First-principles data

crystal	space group	case	functional	remark	result
a-InGaZnO (In:Ga:Zn = 1:1:2)	-	Zn atom (neighbours O at 1.90, 1.94, 1.95 and 2.10 Å; nearest metal Zn at 2.92 Å), defect-free, quenched sample 1	r2SCAN ΔSCF	not checked against measurements; a learned potential made the glass	Zn 2p BE shift vs. mean Zn BE of the defect-free film 0.05 eV
one added water molecule (whole or as two hydroxyls) in amorphous In-Zn oxide (In:Zn = 1:1)	-	at a site beside a void where it rests at charge 0 as two hydroxyls, with O bonded to Zn at 1.99 Å, Zn at 2.12 Å, Zn at 2.47 Å, and O bonded to Zn at 2.02 Å, In at 2.22 Å, Zn at 2.36 Å, Fermi level at the conduction band minimum, against water vapour	HSE06 (relaxed in HSE06)	a learned potential made the glass; not checked against measurements, and a related check on crystals missed; without dispersion; one site in one model	E_form, charge state 0 -0.57 eV
the second transition state in the aqueous cleavage of the Si-N bond of Si(NH2)3-N(SiH3)2 (a cluster model of silicon nitride) by H3PO4 with H3O⁺	-	3 further explicit waters, etchant at 1 mol/L, its parts already together, associative path; at this point: H transfer	ωB97M-V/SMD//B3LYP-D4	-	WBI(Si–N_leaving) 0.76; IAO partial charge of the central Si 1.76 e; IAO partial charge of the leaving nitrogen atom -1.33 e
elementary step *C6H6 → *cyclo[CCHCHCHCHCH] + *H on the W(110) facet	-	-	optB88-vdW//rev-vdW-DF2	the same calculation in rev-vdW-DF2 missed its lab check	Ea from the adsorbed reactant 0.87 eV; transition-state energy relative to the gas-phase reactant -1.42 eV
pristine (100)-oriented Si0.5Ge0.5 surface with p(2×2)-ordered asymmetric dimers	-	recoil ejection of Ge from the surface, kick 25° from the outward normal at a random open azimuth to the Ge atom, which has 2 Ge-Ge and 1 Ge-Si bonds to the surface and is outermost, 1.22 nm² cell at 0 K, one trajectory after a recoil of 6.7 eV	r2SCAN molecular dynamics	-	vertical rise Δz of Ge at 13.9 fs 0.52 Å; vertical rise Δz of Ge at 28.49 fs 1.00 Å; vertical rise Δz of Ge at 49.69 fs 1.55 Å; vertical rise Δz of Ge at 76.74 fs 2.06 Å; vertical rise Δz of Ge at 108.53 fs 2.50 Å; vertical rise Δz of Ge at 160.21 fs 3.01 Å
gaseous Ga(OiPr)2	-	name: diisopropoxogallium	ωB97X-D3(BJ)	-	q_Hirshfeld(Ga) 0.42 e; Hirshfeld charge on each isopropoxo ligand -0.21 e; Hirshfeld spin population on the Ga atom 0.65; Hirshfeld spin population on each isopropoxo ligand 0.18
surface reaction CHCO_ads → CHC_ads + O_ads on single-crystal Co(0001)	-	-	rev-vdW-DF2	this method missed its lab check	Ea from the adsorbed reactant 1.45 eV
single Cu adatom at a B-type step on Cu(111) with Bi in every other edge site	-	-	r2SCAN+rVV10	this method missed its lab check on barriers; the adatom is metastable, as it's lower once it enters or rearranges the surface; it may sink or react before it hops; the adatom is partly embedded, or the surface buckles under it; the added element's arrangement is assumed	Ea for hopping along the step foot 0.303 eV
dried a-SiO2 with strained, exposed Si atoms and 1.4 free OH groups per nm²	-	Cl atom (in Cl3Hf; bonded to Hf; one of 3 alike) of the adsorbed product of the step O-H* + HfCl4 → O-HfCl3* + HCl, coverage 0.69 per nm²	HSE06 ΔSCF on r2SCAN+rVV10 geometries	its lab check passed, but had no case like this; one small patch, and a learned potential made the glass; the surface is metastable, as it has a lower form; the product may have lower forms	Cl 2p3/2 binding energy (referenced to the vacuum level of the adsorbate-free surface, calibrated to one measured line) 205.39 eV
gaseous CHF2CF2OCHCF3	-	-	ωB97M-V//ωB97X-D3(BJ)	not checked against measurements	EA_adiab 2.20 eV
Al/Ni-terminated NiAl(110) with adsorbed CH3C(CH)NCHCHNC(CH)CH3	-	-	r2SCAN+rVV10//rev-vdW-DF2	the same calculation in rev-vdW-DF2 missed its lab check	formation energy (gas-phase references: CH4, NH3, H2) 9.82 eV
titanium disilicide	Fddd	vacancy-mediated Ge diffusion, on Si's site, paired with a vacancy of Si, axes a < b < c	optB86b-vdW on r2SCAN geometries	not checked against measurements; activation energies built on it missed their lab check	Em in the (001) plane 0.53 eV; Em (3D), upper bound 0.72 eV; highest transition-state energy among the impurity hops, referenced to the ground-state impurity–vacancy complex 0.40 eV
β-trisilicon tetranitride	-	C atom occupying a Si lattice site (C_Si), charge -3, spin 1/2, about C1 symmetry, nucleus: Si with 4 N at 1.71 to 1.74 Å, 2.53 Å from the atom with the most spin	PBEsol on HSE06 geometries	this charge is never the stable one	integrated spin magnetization in the atom's Voronoi volume 0.024 electrons
CCHC(C)CHO* + O* -> CCHC(C)CO* + OH* on Ru (10-11)	-	-	harmonic transition-state theory on r2SCAN+rVV10//rev-vdW-DF2	the same calculation in rev-vdW-DF2 missed its lab check on barriers	base-10 logarithm of the per-site forward rate constant in s⁻¹ at 200 °C and unit coverages -3.5; base-10 logarithm of the per-site forward rate constant in s⁻¹ at 300 °C and unit coverages -0.7; base-10 logarithm of the per-site forward rate constant in s⁻¹ at 400 °C and unit coverages 1.3; log10 of the reverse rate coefficient in s⁻¹ per surface site at 300 °C, for unit coverages of the reacting species 3.8
bare TiN(100) surface	-	MoF6 adsorbed on a full inhibitor layer of 3-hexyne (bound by hexyne → C6H9* + ½ H2; 2.8 per nm²), 1.78 nm² cell	r2SCAN+rVV10	not checked against measurements; its electronic state is in doubt	adsorption energy of the intact molecule, negative when bound -4.06 eV
bare TiN(100) versus amorphous Si3N4 with 4.3 NH2 and 4.3 NH per nm²	-	initial uptake of RuO4 after the inhibitor pivalic acid (100 Pa; a full layer wherever it stays), precursor at 10 Pa	transition-state theory on r2SCAN+rVV10 (no better than guessing on published processes)	this method missed its lab check on sticking probabilities; first steps on ideal surfaces, not a film's selectivity; one patch of a glass that a learned potential made; the slab has a lower form; this approach missed its lab check on selectivity; uptake on Si3N4 is rough; uptake on TiN(100) is rough	log₁₀ of the uptake selectivity ratio, TiN(100) over Si3N4, at 250 °C 6.0; log₁₀ of the uptake selectivity ratio, TiN(100) over Si3N4, at 350 °C 5.0
an adlayer of iPr-dad on Ni(111)	-	1.32 nm² cell, iPr-dad: 1,4-diisopropyl-1,4-diazabutadiene	r2SCAN+rVV10//rev-vdW-DF2	not checked against measurements; its magnetic state may differ from rev-vdW-DF2's	adsorption energy per adsorbate averaged over the adlayer, 1.5 per square nanometre, negative if bound -2.97 eV; adsorption energy per adsorbate averaged over the adlayer, 2.3 per square nanometre, negative if bound -2.37 eV
a-InGaZnO (In:Ga:Zn = 4:1:1)	-	O atom (bonded to 1 In, 1 Ga and 1 Zn; 3.00 Å from the defect) at interstitial H (charge +1; as a hydroxyl; nearest metals Ga at 2.4 Å, In at 2.7 Å, In at 2.7 Å, Ga at 2.9 Å and Ga at 3.1 Å)	r2SCAN	such values missed their lab check; a learned potential made the glass	¹⁷O quadrupole coupling C_Q (eQV_zz/h) 5.41 MHz; quadrupolar asymmetry parameter ηQ 0.11
Pt occupying a single Si vacancy 0.6 Å below the δ-Ni2Si(100) surface with Ni termination	-	axes b < a < c	RPBE on rescaled rev-vdW-DF2 geometries	the same calculation in rev-vdW-DF2 missed its lab check on pure metals; the clean slab may be magnetic	E_sub (Pt replacing Si, solid Pt and Si as references) 1.76 eV
organosilicate glass (SiCOH) with CH3/Si = 1/3 (Si30C10O55H30 model)	-	one CH4 molecule, at one cell's lowest site, centred 3.06 Å from the nearest atom of the undisturbed glass, closest contact H to H 2.83 Å, at rest	r2SCAN+rVV10	the glass is a bond-switching model	maximum guest harmonic frequency in the frozen-host approximation 3130 cm⁻¹; 2nd highest guest harmonic frequency in the frozen-host approximation 3130 cm⁻¹; 3rd largest harmonic wavenumber of the guest species with the host immobilized 3120 cm⁻¹; harmonic wavenumber ν̃ of the 4th highest guest mode in a rigid glass matrix 3010 cm⁻¹; harmonic wavenumber ν̃ of the 5th highest guest mode in a rigid glass matrix 1540 cm⁻¹; harmonic wavenumber ν̃ of the 6th highest guest mode in a rigid glass matrix 1540 cm⁻¹
bare RuAl(110)	-	surface Ru atom (bonded to 6 Al and 4 Ru, and to 2 C and Ni of the adsorbate; 0.2 Å above the adsorbate-free surface's top heavy atom; one of 2 alike) beside intact adsorbed NiCp2, coverage 1.00 per nm²	RPBE ΔSCF on r2SCAN+rVV10 geometries	its lab check passed, but had no case like this; partly dissociated, with a bond stretched by over 18%	binding energy offset of the ruthenium 3d5/2 photoemission peak from the substrate's own peak 0.36 eV
tetragonal P42/nmc HfO2 with Sc substituting 12.5% of the cation sites and charge-compensating vacancies on 3.12% of the O sites	-	clamped to the polar phase's (111) plane at -2% biaxial strain, in its own lowest orientation, one quasi-random Hf28Sc4O62 cell	LDA	not checked against measurements; the tetragonal cell is distorted, and is tetragonal only on average	shortest edge length of the pseudo-cubic unit cell 5.000 Å; intermediate pseudo-cubic cell parameter 5.003 Å; longest pseudocubic lattice parameter 5.065 Å
wurtzite AlN with Zn on 16.7% of the cation sites and Hf on 16.7% of the cation sites	-	(0001) film at -1% biaxial strain, one quasi-random Al32Zn8Hf8N48 cell	LDA	the same calculation in r2SCAN+rVV10 missed its lab check	thickness-extensional coupling factor squared, k_t² 11.4 %
a-InGaZnO (In:Ga:Zn = 2:1:1)	-	O atom (bonded to 1 In, 1 Ga and 1 Zn; 3.49 Å from the defect) at interstitial H (charge -1; as a hydroxyl; nearest metals Ga at 2.3 Å, Ga at 2.4 Å, Zn at 2.6 Å, Zn at 2.6 Å and Zn at 2.6 Å)	LAK on r2SCAN geometries	such values missed their lab check; a learned potential made the glass; it may ionize in a larger cell; metals trap two of the electrons, and in HSE06 such forms are almost never as stable as charge +1	¹⁷O quadrupole coupling C_Q (eQV_zz/h) 4.18 MHz